First-principles data

Hg1 N2 in #12 was studied in RPA@r2SCAN (remark: doubtful: it includes the strain energy of another functional's geometry), where its formation energy equals 0.06 eV per atom. Within HSE, Cd2 Ti1 in #129 (remark: doubtful: it includes the strain energy of another functional's geometry) is found to have a formation energy of -0.02 eV per atom. Within rMS-RPBEl, Mg4 Sn1 Zn1 in #123 is found to have a formation energy of -0.05 eV per atom. Within HSE, Ta4 Ti3 W2 in #164 (remark: doubtful: it includes the strain energy of another functional's geometry) is found to have a formation energy of 0.01 eV per atom. Within r²SCAN, B6 N1 P5 in #156 is found to have a formation energy of -0.36 eV per atom. Within r²SCAN, K1 Nb3 O10 Sr2 in #123 is found to have a formation energy of -3.05 eV per atom. InScB2N4 in I-42m was studied in HSE (remark: doubtful: it includes the strain energy of another functional's geometry), where its formation energy equals -0.40 eV per atom. Al1 B2 Ga1 N4 in #160 was studied in r2SCAN+rVV10 (remark: doubtful: it includes the strain energy of another functional's geometry), where its formation energy equals -0.94 eV per atom. In4 Sr1 Y1 in #119 was studied in HSE, where its formation energy equals -0.38 eV per atom. Within vdW-DF-C09, Ag1 Al2 Ba1 Ge1 in #107 (remark: doubtful: it includes the strain energy of another functional's geometry) is found to have a formation energy of -0.44 eV per atom. Be1 P1 Pb2 Sb3 Zn1 in #1 was studied in HSE (remark: doubtful: it includes the strain energy of another functional's geometry), where its formation energy equals 0.02 eV per atom. Within PBEsol+D3(BJ), Ba3SiO in Imma (remark: doubtful: it includes the strain energy of another functional's geometry) is found to have a formation energy of -1.31 eV per atom. Mg1 Rh1 Sc1 in #189 was studied in HSE (remark: doubtful: it includes the strain energy of another functional's geometry), where its formation energy equals -0.71 eV per atom. Ag2 Hg1 S3 Se1 Sn1 in #8 was studied in GGA-PBEsol, where its formation energy equals -0.24 eV per atom. Cd1 Ni6 Ti1 in #123 was studied in GGA-PBEsol, where its formation energy equals -0.21 eV per atom. Within SCAN+rVV10, Al1 As7 Ga7 P1 in #160 (remark: doubtful: it includes the strain energy of another functional's geometry) is found to have a formation energy of -0.39 eV per atom.